DFT results

Task: estimate the HSEsol result for KMg2AlS4 [I-42m].
Answer: cell volume per atom 22.6 Å3/atom

Task: estimate the r2SCAN result for La4OsPb2Y2 [Immm].
Answer: cell volume per atom 31.6 Å3/atom

Q: What does r2SCAN give for CdF7HfTl [Cmcm]?
A: The cell volume per atom is 16.0 Å3/atom.

Q: What does PBE give for B6Cu5Ti4 [Cmmm]?
A: The cell volume per atom is 10.3 Å3/atom.

Task: estimate the r2SCAN result for Au3Er11 [P2_1/m].
Answer: cell volume per atom 27.0 Å3/atom

Task: estimate the r²SCAN+U result for Cl6CrW [P312].
Answer: cell volume per atom 25.3 Å3/atom

Q: What does r²SCAN+rVV10 give for ISbSe5Zr2 [C2/m]?
A: The cell volume per atom is 28.6 Å3/atom.

Q: What does r²SCAN+rVV10 give for H8N2S4 [I-42d]?
A: The cell volume per atom is 13.3 Å3/atom.